DFT results

- the aqueous cleavage of the Si-Ge bond of SiF3-Ge(GeH3)3 (a cluster model of SiGe) by HF2⁻, 3 further explicit waters, etchant at 1 mol/L, associative path: PBE0-D3(BJ)/SMD//B3LYP-D4 (remark: this method missed its lab check; the change with temperature is unreliable; rough, as its top isn't a saddle; ωB97M-V's barriers for Ge and SiGe are far above those from measured etch rates) log₁₀(k_TST/s⁻¹) per bond (80 °C, [etchant] = 1 M) 6.1